[transition-state theory on optB88-vdW//r2SCAN+rVV10 (no better than guessing on published processes)] bare ruthenium(0001) versus amorphous Al2O3, OH coverage 7.2 nm⁻², initial uptake of bis(ethylcyclopentadienyl)ruthenium after the inhibitor butanal (100 Pa; a full layer wherever it stays), precursor at 10 Pa (remark: r2SCAN+rVV10 missed its lab check on sticking probabilities; first steps on ideal surfaces, not a film's selectivity; one patch of a glass that a learned potential made; the limits are for a further step that takes 1 s or no time; the slab has a lower form; this approach missed its lab check on selectivity; uptake on Al2O3 is rough; uptake on Ru(0001) is rough): minimum log10 ratio of the uptake rate on Ru(0001) to that on Al2O3 at 150 °C = -11.0, upper estimate of log10 of the uptake rate on Ru(0001) relative to Al2O3 at 150 °C = 3.1